Calculations on a Zn atom (neighbours O at 1.97, 1.99 and 2.00 Å; H at 1.63 Å; nearest metal Zn at 2.71 Å; 1.63 Å from the defect) at an O vacancy holding two H (charge +1; as two H on metals; the missing O was bonded to 1 Ga and 3 Zn; nearest metals Zn at 1.8 Å, Zn at 1.9 Å, Zn at 2.6 Å, Ga at 3.1 Å and In at 3.4 Å) in glassy InGaZnO4 with HSE06 on r²SCAN geometries (remark: a learned potential made the glass; the structure isn't a minimum in HSE06; the isotropic part lacks core polarization; this form is never the stable one in HSE06) yield a contact hyperfine coupling to the Zn-67 nucleus of 35.5 MHz, a smallest-magnitude principal value of the ⁶⁷Zn hyperfine tensor of 32.6 MHz, a principal ⁶⁷Zn hyperfine coupling constant of intermediate magnitude of 33.1 MHz and a principal ⁶⁷Zn HFCC (largest in magnitude) of 41.0 MHz.
Calculations on the dissociative attachment of a free electron to YCl2I (gas phase, products YClI⁻ and Cl) with B2GP-PLYP-D3(BJ)//ωB97X-D3(BJ) (remark: not checked against measurements) yield a thermochemical reaction threshold ΔE(0 K) of 3.59 eV.
Calculations on atomic H adsorbed on Al-terminated θ-CuAl2(001) precovered with 10.9 N per nm² (periodic surface cell of 1.46 square nanometres) with RPBE//rev-vdW-DF2 (remark: the same calculation in rev-vdW-DF2 missed its lab check on clean surfaces; the surface itself rearranges; may include a further rebuilding of the surface) yield a formation energy w.r.t. H2 gas of 0.33 eV and an adsorption energy difference from the bare surface (positive if weaker) of 0.36 eV.
With DFT-PBEsol, we obtain for lithium and vanadium co-doped zinc blende AlN, 4.17 at.% Li and 4.17 at.% V on the cation sublattice (fully relaxed Al44Li2V2N48 supercell, one special quasi-random structure) (remark: not checked against measurements) a cell parameter a of 4.387 Å.
Calculations on the band of the bend of SiH bonded to Cl and two O (2 modes per cell) at the reacting site after the step O-SiHCl2* + H2O → O-SiHCl(OH)* + HCl (earlier: SiHCl3 binds at O-H and loses Cl as HCl) on a-SiO2 terminated by OH at an areal density of 4.1 nm⁻² (slab model with a cell area of 1.5 nm²) with DFT-PBEsol (remark: not checked against measurements; one small patch, and a learned potential made the glass; the product may have lower forms) yield an IR intensity per cell with the field normal to the surface of 5.0 km/mol.
With a collision-limit estimate on ωB97M(2)//PBE0-D3(BJ), we obtain for the gas-phase reaction SiMe3(Me-amd) → SiMe2(Me-amd) + Me (Me-amd: N,N'-dimethylacetamidinato) (remark: not checked against measurements) a maximum possible log10 k∞ at 200 °C, k∞ in s⁻¹ of -20.8, a maximum possible log10 k∞ at 300 °C, k∞ in s⁻¹ of -13.9 and a maximum possible log10 k∞ at 400 °C, k∞ in s⁻¹ of -9.1.
Calculations on an O atom (neighbours Ga at 1.82 Å (which has 4 O), Ga at 1.83 Å (4 O), Ga at 1.85 Å (4 O)) in glassy Ga2O3 (defect-free, melt-quenched sample 3, broadened by 1 eV, energy scale aligned to the experimental peak of ZnO) with LAK with a full core hole on r²SCAN geometries (remark: such values missed their lab check; a learned potential made the glass) yield an O K-edge absorption onset at a cross section of 0.25 Mb of 533.77 eV, an O K-edge XAS centroid (528–548 eV) of 539.13 eV, a position of the 1st of 2 absorption peaks at the O K edge of 536.7 eV and an O K-edge absorption peak energy (2nd of 2 peaks) of 538.7 eV.
Calculations on H interstitial in amorphous In-Ga-Zn-O (In:Ga:Zn = 1:3:6) (sample #7, 154 atoms) with DFT-r2SCAN (remark: a learned potential made the glass; not checked against measurements) yield an all-O-site mean energy relative to the global minimum found, q = +1 of 0.68 eV and a site-to-site energy standard deviation over all O sites, charge +1 of 0.34 eV.
With DFT-r2SCAN, we obtain for the Σ29 (423)[11-2] symmetric tilt grain boundary in rock-salt MgO a distance of closest approach between Mg atoms of 2.62 Å, a shortest Mg–O separation of 1.94 Å and a distance of closest approach between O atoms of 2.60 Å.
With rev-vdW-DF2, we obtain for the reaction Co(CH3N(CH2)CH2CH2N(CH3)CH3)Cl2* → CoCl2* + CH3N(CH2)CH2CH2N(CH3)CH3* on Co/Si-terminated CoSi(100) (remark: this method missed its lab check; no saddle, as the path falls straight to the products) a proposed-path barrier height above the adsorbed initial state of 0.06 eV.
Calculations on the reaction Sn* + 4 F* + 4 HCl(g) → Sn vacancy + SnCl4(g) + 4 HF(g) at a top Sn atom (originally bonded to 6 F) on SnF4(001) slab (in-plane supercell area: 1.65 nm2) with HSE06-D3(BJ)//r²SCAN+rVV10 (remark: r2SCAN+rVV10 missed its lab check on which materials etch) yield an energy change of the overall reaction per etched atom of 2.21 eV.
With LAK on r²SCAN geometries, we obtain for an O atom (bonded to 4 In; 3.17 Å from the defect) at an O vacancy holding one H (charge +1; as H on metal; the missing O was bonded to 3 In; nearest metals In at 1.9 Å, In at 2.3 Å, In at 2.4 Å, In at 3.4 Å and In at 4.0 Å) in amorphous In2O3 (remark: such values missed their lab check; a learned potential made the glass) a ¹⁷O C_Q of 1.17 MHz.
Calculations on the gas-phase electron-impact dissociative ionization Ir(O)H2 + e⁻ → O⁺ + IrH2 + 2e⁻ with r²SCAN-D4//ωB97X-D3(BJ) (remark: not checked against measurements) yield a thermochemical reaction threshold ΔE(0 K) of 18.64 eV.
Calculations on the reaction Ti(CH3)2* → Ti(CH3)* + CH3* on N/Ti-terminated TiN(100) with r²SCAN+rVV10//rev-vdW-DF2 (remark: this method puts whole depositions too far uphill) yield a ΔrE for separately adsorbed species of 1.36 eV.
Calculations on a vacancy of Ba paired with a vacancy of O at the 180° domain wall on (100) in tetragonal BaTiO3 (SrTiO3-clamped a and b, pair at (0, 0, 0) and (-0.5, -0.5, 0) of nonpolar parent cell, total charge 0, DW area 65 Å²/pair, moving DW kept flat) with r²SCAN on r²SCAN+rVV10 geometries (remark: not checked against measurements) yield an energy barrier for moving the defect-free domain wall over the same wall area of 0.312 eV.
Calculations on gaseous AlMe(OH) (name: hydroxo(methyl)aluminium) with ωB97M-V//ωB97X-D3(BJ) (remark: not checked against measurements) yield an ionization energy without geometry relaxation of 7.32 eV, an IE_ad of 6.45 eV, a vertical electron affinity EA_v of 0.84 eV, an EA (adiabatic) of 1.10 eV and an anion vertical detachment energy of 1.31 eV.